Calculated properties

Q: What does r2SCAN+SOC give for the (11-20) surface of PrTlTe2 [R-3m] (4.5 Å film)?
A: The electron affinity (EA) is 4.35 eV.

Q: What does r2SCAN give for the (010) surface of CaAg2ZnF8 [C2/m] (6.9 Å film)?
A: The electron affinity (EA) is 7.87 eV.

Q: What does sX-LDA give for Te substituting for P in a sheet of LiAlP2S6 (1 in 8)?
A: The electron affinity (EA) is 5.08 eV.

Task: estimate the HISS result for a (010)-oriented surface of SrAu2SiSe4 [I222, no. 23] (7.7 Å thick film).
Answer: electron affinity (EA) 3.60 eV

Task: estimate the r2SCAN result for the (100) surface of ramsdellite TiO2 [Pnma] (18.8 Å film).
Answer: electron affinity (EA) 5.22 eV
When TiO2 (rutile, P42/mnm) is measured, the electron affinity is 4 eV (single crystal, derived from Au barrier height, assuming effective mass 9 m0, Au Schottky barrier).

Task: estimate the r2SCAN+D3(BJ) result for a free-standing 2D crystal of Sn4TeS7 [P3m1, no. 156] (1-layer) (remark: doubtful).
Answer: electron affinity (EA) 5.40 eV

Task: estimate the HISS result for a free-standing 2D crystal of Ga2SnI6 [R3, no. 146] (1-layer).
Answer: electron affinity (EA) 3.40 eV

Q: What does r2SCAN give for the (010) surface of Cs2CaCd2S4 [C2/m] (4.2 Å film)?
A: The electron affinity (EA) is 2.26 eV.

Q: What does BLYP give for a (010)-oriented surface of InGa3AlSb5 [Cm, no. 8] (8.8 Å thick film)?
A: The electron affinity (EA) is 3.45 eV.

Q: What does HSE06 give for a V_{Zr}^0 center in a sheet of ZrS2Br2 (simulation box of 30 atoms)?
A: The electron affinity (EA) is 6.26 eV.

Task: estimate the PBEsol result for a (100)-oriented surface of TlIn4I5 [Immm, no. 71] (4.8 Å thick film).
Answer: electron affinity (EA) 2.68 eV

Task: estimate the rMS-RPBEl result for a (110)-oriented surface of BaAg2SiSe2Te2 [Fmm2, no. 42] (3.6 Å thick film).
Answer: electron affinity (EA) 3.10 eV

Q: What does HSE06 give for a free-standing 2D crystal of CdI2-type cobalt(II) bromide (1-layer)?
A: The electron affinity (EA) is 3.95 eV.

Task: estimate the HSE06 result for a (11-20)-oriented surface of Ga3BN2P2 [P3m1, no. 156] (5.0 Å thick film).
Answer: electron affinity (EA) 3.97 eV

Task: estimate the PBEsol result for the (010) surface of BaCuCrTe3 [P21/m] (4.2 Å film).
Answer: electron affinity (EA) 4.28 eV

Q: What does r2SCAN give for the (101) surface of LaNbO4 [I41/a] (9.7 Å film)?
A: The electron affinity (EA) is 0.95 eV.